## niobium tungsten silicide (NbW3Si8) (Pmmm)
HSE06 hybrid DFT results
electronic density of states near the Fermi level (within about 0.4 eV): 0.179 states/eV per atom
shear modulus (VRH average): 185.7 GPa
polycrystalline Young's modulus (Hill): 437.6 GPa
ν_VRH: 0.178
vL (polycrystal): 7.328 km/s
polycrystalline shear wave velocity: 4.585 km/s

## Zr4PN3 (Pm-3m)
LAK results
electronic density of states near the Fermi level (within about 0.4 eV): 0.364 states/eV per atom

## Ti2VC2Si (P3m1)
GGA-PBEsol results
electronic density of states near the Fermi level (within about 0.4 eV): 0.352 states/eV per atom
shear modulus (VRH average): 152.0 GPa
polycrystalline Young's modulus (Hill): 367.6 GPa
C11: 387.6 GPa
C12: 105.6 GPa
C13: 132.0 GPa

## Cr2FeAl intermetallic (Pmmm)
optB88-vdW results
remark: doubtful
electronic density of states near the Fermi level (within about 0.4 eV): 0.887 states/eV per atom
near-EF spin polarization: -45.31 %
largest on-site spin moment: 1.342 μ_B

## TaTi2Mo9 (Immm)
vdW-DF-C09 results
electronic density of states near the Fermi level (within about 0.4 eV): 0.630 states/eV per atom

## Mg5NbO6 (C2/m)
GGA-PBEsol results
remark: doubtful: a missing or small moment may come from starting with too little spin, or none
electronic density of states near the Fermi level (within about 0.4 eV): 0.569 states/eV per atom
shear modulus (VRH average): 85.69 GPa
polycrystalline Young's modulus (Hill): 217.9 GPa

## TiZr2Ag intermetallic (Cmmm)
HSE06 hybrid DFT results
electronic density of states near the Fermi level (within about 0.4 eV): 0.658 states/eV per atom
maximum phonon frequency at Γ (simulation cell): 246.3 cm⁻¹

## titanium tantalum vanadium carbide (Ti4TaV3C4) (R3m)
SG4 results
electronic density of states near the Fermi level (within about 0.4 eV): 0.812 states/eV per atom